Simulation summary

crystal  system  functional  remark  result
SiMe3(NHSiMe3) adsorbed on bare amorphous InGaZnO4  coverage 0.86 per nm², intact  r2SCAN+rVV10  one small patch, and a learned potential made the glass; a bond of the surface opens  shortest bond from adsorbate N to surface Ga 1.99 Å; shortest hydrogen bond (N-H···O, from the adsorbate's H to the acceptor) 1.85 Å; largest change in Si-N bond length on adsorption 0.106 Å; largest change in N-H bond length on adsorption 0.042 Å; largest change in Si-C bond length on adsorption -0.019 Å
amorphous In-Zn oxide (In:Zn = 1:5)  Zn atom (bonded to 5 O; 3.90 Å from the defect) at an O vacancy (charge +2; the missing O was bonded to 2 In and 2 Zn; nearest metals In at 1.8 Å, Zn at 2.2 Å, Zn at 2.5 Å, In at 2.9 Å and Zn at 3.2 Å)  r2SCAN meta-GGA  such values missed their lab check; a learned potential made the glass  quadrupole coupling C_Q of ⁶⁷Zn -16.9 MHz; field-gradient asymmetry η 0.56
amorphous SiO2 with 4.1 OH per nm²  I atom (bonded to Ti; one of 2 alike) of intact adsorbed TiI4, coverage 0.69 per nm²  HSE06 ΔSCF on r2SCAN+rVV10 geometries  not checked against measurements; one small patch, and a learned potential made the glass; the surface is metastable, as it has a lower form  core-level I 3d5/2 binding-energy shift (relative to I bonded to Ti in gaseous titanium tetraiodide) -2.02 eV
amorphous SiO2 with one OH group to six Si (modelled as Si36O75H6)  one CO2 molecule, at one cell's lowest site, centred 3.02 Å from the nearest atom of the undisturbed glass, closest contact O to O 2.99 Å  r2SCAN+rVV10  not checked against measurements; the glass is a bond-switching model  solution energy (from the free gas, negative if bound) -0.53 eV; zero-point correction to the solution energy 0.02 eV
a-Si3N4 slab terminated by NH2 (4.3 nm⁻²) and NH (4.3 nm⁻²)  reaction [C2H3O2]* + HfCp(NMe2)3 → NMe2* + [C2H3O2]Hf(C5H5)(NMe2)2 (HfCp(NMe2)3 = (cyclopentadienyl)tris(dimethylamido)hafnium) at a full inhibitor layer of acetic acid (bound by AcOH + NH2* → C2H3O2* + NH3; 4.3 per nm²), 1.16 nm² slab cell, gas phase at 10 Pa  transition-state theory on r2SCAN+rVV10  not checked against measurements; a higher saddle may lie on the way; its edge-sharing tetrahedra may be unusually reactive; one patch of a glass that a learned potential made; the slab has a lower form; with estimated vibrations  log10 of the net rate per site in s⁻¹, ignoring competing reactions (150 °C) -34.0; log10 of the net rate per site in s⁻¹, ignoring competing reactions (250 °C) -28.3; log10 of the net rate per site in s⁻¹, ignoring competing reactions (350 °C) -24.4
the gas-phase dissociative electron attachment e⁻ + Co(OMe)2 → Co(OMe)⁻ + OCH3  -  CCSD(T)//ωB97X-D3(BJ)  not checked against measurements  thermochemical threshold energy at 0 K 2.85 eV
aqueous conversion of [CrCl(OH)3(H2O)2]⁻ (octahedral, quartet) to [CrCl(OH)3(H2O)]⁻ (square pyramidal, quartet)  stoichiometry completed with H₂O(l)  PBE0-D3(BJ)/SMD//B3LYP-D4 with no outer waters  not checked against measurements  standard Gibbs energy change at 25 °C 12.4 kJ/mol
oxygen vacancy (V_O) close to the interface between amorphous SiO2 and amorphous InGaZnO4 (model 2)  5.3 Å into the amorphous SiO2 from interface 2, total charge +1, reaction: among the atoms of Si-H-Si, a step that breaks O-Si and Si-H and forms Si-Si and O-H  HSE06 hybrid DFT  one path at one site in one model; an end point may not be fully relaxed; may include a change elsewhere in the stack; the path dips below its start; the products have a lower arrangement; not checked against measurements  reaction energy (final less initial state) 1.29 eV
bare Si(100), with buckled dimers (p(2×2))  band of the rock of CH3 bonded to Si (the highest in wavenumber of 3 such; 3 modes per cell) at the reacting site after the step SiMe3Cl → SiMe3* + Cl*, 1.2 nm² cell  r2SCAN+rVV10  not checked against measurements; this method's intensities are noisy on Si and Ge, and weak ones by twofold or more; the product may have lower forms  infrared intensity (per cell, field normal to the surface) 73 km/mol
hydroxylated m-HfO2(-111) (2.3 terminal OH and 2.3 μ-OH per nm²)  band of the bend of CH bonded to two C (mixed with the C-C stretch of CH bonded to two C; skeletal bend at C bonded to two C and N; the 2nd highest in wavenumber of 9 such; one mode per cell) at the reacting site after the step OH* + aniline → NHPh* + H2O, cell area 1.3 nm²  rev-vdW-DF2  not checked against measurements; the product may have lower forms  infrared intensity (per cell, field normal to the surface) 0.9 km/mol
*CHCHCHCCH → *CHCCHCHC + *H over Ru(10-11)  -  harmonic transition-state theory on r2SCAN+rVV10//rev-vdW-DF2  the same calculation in rev-vdW-DF2 missed its lab check on barriers  log10 of the forward rate constant in s⁻¹ (200 °C) 10.3; log10 of the forward rate constant in s⁻¹ (300 °C) 10.8; log10 of the forward rate constant in s⁻¹ (400 °C) 11.2; log10 of the backward rate constant in s⁻¹ (300 °C, per site at unit coverages) 6.0
gas-phase dissociative ionization e⁻ + Al(OiPr)3 → Al(OiPr)2⁺ (rearranged) + OiPr + 2 e⁻  -  B2GP-PLYP-D3(BJ)//ωB97X-D3(BJ)  not checked against measurements  thermochemical threshold energy at 0 K 11.54 eV